DFT results

1. table salt (NaCl) (Fm-3m), tensile axis ∥ [110], all other σij = 0: r²SCAN length of the most stretched Na–Cl bond at 12.5% tensile strain 2.933 Å, length of the most stretched Na–Cl bond at 15% tensile strain 2.967 Å, length of the most stretched Na–Cl bond at 17.5% tensile strain 3.002 Å, length of the most stretched Na–Cl bond at 18.1% tensile strain 3.011 Å, length of the most stretched Na–Cl bond at 18.8% tensile strain 3.020 Å, length of the most stretched Na–Cl bond at 20% tensile strain 3.040 Å